crystal & case & theory & remark & result \\
\hline
Ge on (110) Si with Bi substitution for either Ge or Si at the interface & sheet concentration of 1.59×10¹⁴ atoms/cm² & r²SCAN & - & total energy with the impurity replacing Si in the interior of Si minus that with it at the main interface site 0.01 eV; energy on the substitutional site in the fifth atomic layer of Si relative to the main interface site 0.02 eV; energy for Si-site substitution in the third atomic layer of Si with respect to the main interfacial site 0.04 eV; energy for Si-site substitution in the second atomic layer of Si with respect to the main interfacial site 0.07 eV; site energy w.r.t. the main interface site (substitutional, 1st Si atomic layer) 0.09 eV; site energy w.r.t. the main interface site (substitutional, 1st Ge atomic layer) 0.04 eV \\
bismuth substituted for antimony at the interface of InAs grown on GaSb(001) & sheet concentration of 1.33×10¹⁴ atoms/cm² & r²SCAN & - & energy at the Sb site in bulk GaSb relative to the main interface site 0.00 eV; relative energy ΔE (substituting for Sb in GaSb atomic layer 7, main interface site = 0) 0.00 eV; energy relative to the main interface site (Sb site, third atomic layer of GaSb) 0.00 eV; energy difference ΔE for Sb-site substitution in the first GaSb atomic layer, measured from the main interface site 0.01 eV \\
Al substituting for Si at the NiSi(212)/Si(001) interface & sheet concentration of 1.69×10¹⁴ atoms/cm² & r²SCAN & a nearly equal site gives another shift; the contact is strongly strained; an idealized interface; this method failed its lab check & energy at the Si site in bulk NiSi relative to the main interface site 0.26 eV \\
O as an interstitial at the interface of GaP on Si(001) & 1.69×10¹⁴ per cm² & HSE & - & energy of an interstitial in Si away from the interface, relative to the main interface site 0.20 eV; energy difference, interfacial interstitial minus principal interface site 0.00 eV; interstitial energy in the GaP interior with respect to the main interface site 1.59 eV \\